At the r²SCAN level, AlNb2Mo (space group Fm-3m) shows a DOS near EF (about ±0.2 eV) of 1.035 states/eV per atom, a ⟨vF⟩ of 3.120 10⁵ m/s and an energy per atom referenced to the Immm structure of 39.97 meV atom⁻¹.